Sr2Sc2CAs2 [P-6m2], N substituting for C, 1 in 4 | DFT-r2SCAN | average DOS within approximately ±0.4 eV of the Fermi level: 0.264 states/eV per atom
TiMoSe2Te2 [P3m1] | rev-vdW-DF2 | average DOS within approximately ±0.4 eV of the Fermi level: 0.443 states/eV per atom
tetragonal TaW3Si8 [#123], Nb_W defect (site 2 of 2), 1 in 6 | LDA (VWN) | average DOS within approximately ±0.4 eV of the Fermi level: 0.231 states/eV per atom
cubic Ag (silver) [#225], V_Ag (q = 0) defect, 27-atom cell | SCC-DFTB (tight binding) (remark: doubtful: the k-mesh, or the interpolation on it, may be too coarse) | average DOS within approximately ±0.4 eV of the Fermi level: 0.383 states/eV per atom